Calculated properties

At the PET-OMAD-S (machine-learned potential) level, SrN [C2/m] shows a volume per atom of 20.7 Å3/atom.
According to LDA, AlB4Sb5 [R3m] has a volume per atom of 19.7 Å3/atom.